{"formula": "monoclinic ZrO2", "case": "molybdenum dopant on a zirconium site (MoZr), charge +1, spin 1/2, about C1 symmetry, nucleus: Mo with 7 O at 1.88 to 2.31 Å, part of the defect and with the most spin", "xc": "DD-PBE0 on HSE06 geometries", "remark": "not checked against measurements", "⁹⁵Mo quadrupolar coupling constant CQ [MHz]": 10.4}